Simulation summary

When CaCl₆InSc (P3̄1c) is calculated with r2SCAN+rVV10, the volume is 29.3 Å³ per atom.

We ran r²SCAN on PdSc₆Sn₂ (P6̄2m) and found that its volume is 22.7 Å³ per atom.

When As₃Hf₂Si (P4̄m2) is calculated with r²SCAN, the volume is 18.1 Å³ per atom.

We ran r²SCAN on Fe₆Ge₆Lu (P6/mmm) and found that its volume is 14.1 Å³ per atom.

When PbRaSn (P3m1) is calculated with r²SCAN, the volume is 39.4 Å³ per atom.

When IrNbP (Pnma) is calculated with r²SCAN, the volume is 14.4 Å³ per atom.

When CsSO3Cl (P21/c) is calculated with r²SCAN, the volume is 21.1 Å³ per atom.

We ran r²SCAN on OY₄ (Pm3̄m) and found that its volume is 25.0 Å³ per atom.

When CaIrSi (P4/nmm) is calculated with r²SCAN, the volume is 19.7 Å³ per atom.

When Br₂ClHRb₄ (P2/m) is calculated with r2SCAN+rVV10, the volume is 35.9 Å³ per atom.

When K2PtI2Br4 (I4/mmm) is calculated with r2SCAN+rVV10, the volume is 32.6 Å³ per atom.

When LiPa₃Rb₄Te₈ (R3̄m) is calculated with r2SCAN+rVV10, the volume is 37.3 Å³ per atom.

When Cs₂S₆Sc₂U (C2/m) is calculated with r2SCAN+rVV10, the volume is 28.7 Å³ per atom.

We ran r²SCAN on Ca2La2MgTi3O12 (P1) and found that its volume is 11.7 Å³ per atom.

When Al₁₀CaCu₂ (Fmmm) is calculated with r²SCAN, the volume is 16.5 Å³ per atom.

When Ag₂SnZn (P4/mmm) is calculated with r²SCAN, the volume is 18.9 Å³ per atom.

When CuPd₃Pt₁₂ (P4/mmm) is calculated with r²SCAN, the volume is 15.0 Å³ per atom.

When F₈RbReTl₂ (P2/m) is calculated with r²SCAN, the volume is 20.8 Å³ per atom.

We ran r²SCAN on NbO₆Sr₂Zr (Fm3̄m) and found that its volume is 13.7 Å³ per atom.

We ran r2SCAN+U on CoCr2TiO6 (R3) and found that its volume is 10.0 Å³ per atom.

When ZrSnGe2O7 (C2) is calculated with r²SCAN, the volume is 13.7 Å³ per atom.

We ran r2SCAN+rVV10 on Cs₆HgS₄ (P6₃mc) and found that its volume is 37.5 Å³ per atom.

When MgCrIr4Ga2 (P4/mmm) is calculated with r²SCAN, the volume is 13.9 Å³ per atom.

We ran r²SCAN on MoNb₁₂O₃₃ (P1) and found that its volume is 13.9 Å³ per atom.

When CeCu₂La₃O₈ (P4mm) is calculated with r2SCAN+U, the volume is 14.0 Å³ per atom.

When Y3Ir8B6 (Fmmm) is calculated with r²SCAN, the volume is 13.6 Å³ per atom.

We ran r²SCAN on Pt₆Sc₅Y (Cmmm) and found that its volume is 18.3 Å³ per atom.

When K₂PuTe₆Th₂ (C2/m) is calculated with r2SCAN+rVV10, the volume is 39.7 Å³ per atom.

We ran r²SCAN on CuPd₆Sc₅ (Immm) and found that its volume is 17.0 Å³ per atom.

When C₂₁H₁₅ClO (Cc) is calculated with r2SCAN+rVV10, the volume is 9.9 Å³ per atom.

We ran r²SCAN on AuCu₆Si (Amm2) and found that its volume is 12.4 Å³ per atom.

When Mn6Rh5Pt (Cmmm) is calculated with r²SCAN, the volume is 14.2 Å³ per atom.